Calculated properties

Formula  Symmetry  Method  Result
Al3CuLa  I4mm, no. 107  DFT (r2SCAN)  nearest neighbours (Cu–Al) 2.44 Å; nearest neighbours (La–Al) 3.19 Å
PtIr2Ni  I-4m2, no. 119  DFT (r2SCAN)  resistivity times mean free path along worst axis 15.8 ×10⁻¹⁶ Ω m²; spin polarisation of current -13 %